Computed values

- chalcopyrite CdSnP2 in I-42d, (211) surface: r2SCAN+rVV10 surface energy 0.86 J/m2
- BeSiAsP in Cc: r²SCAN volume 17.8 Å³/atom
- V$_{3}$MoO$_{6}$ in R3, double counting: fixed, bands: r2scan, kelvin: 600: r2SCAN+DMFT at 600 K with a fixed double counting, paramagnetic paramagnet's gap by DMFT 0.0 eV, paramagnet's largest lasting local moment along one axis by DMFT 1.86 μB, largest instantaneous local moment along one axis by DMFT 2.27 μB
- Tl2TeS3 in Pnma: AMSET (on r2SCAN's bands) mobility of electrons in the cell 17.1 cm²/(V s), mobility of holes in the cell 16.6 cm²/(V s)